Simulation summary

Calculations on a C atom (in C4H10AlO4; bonded to 3 H and C; one of 2 alike) of the adsorbed product of the step O-AlMe(OiPr)* + O3 → O-AlMe(OCMe2-OOOH)* (earlier: AlMe2(OiPr) monomer binds at O-H and loses Me as CH4) on silanol-terminated SiO₂ (α-cristobalite, (101) face) with 4.9 single ≡Si–OH sites per nm² (coverage = 0.61/nm2) with r²SCAN ΔSCF on r²SCAN+rVV10 geometries (remark: its lab check passed, but had no case like this; the product may have lower forms) yield a core-level C 1s binding energy (from the vacuum level of the adsorbate-free surface, calibrated to one measured line) of 290.33 eV.